1. the gas-phase abstraction TaBr5 + GeH3 → TaBr4 + GeH3Br: CCSD(T)//ωB97X-D3(BJ) (remark: the same calculation in ωB97M-V missed its lab check on transition metals' reaction enthalpies; strong spin-orbit coupling is left out) reaction enthalpy at 298 K -75.9 kJ/mol
2. silylation channel of the gas-phase HfCl4 + Si2Cl6 reaction leading to Hf(SiCl3)Cl3 + SiCl4: r2SCAN-D4//ωB97X-D3(BJ) (remark: not checked against measurements; an atom bridges the metal and another atom in the product) reaction enthalpy at 298 K 107.5 kJ/mol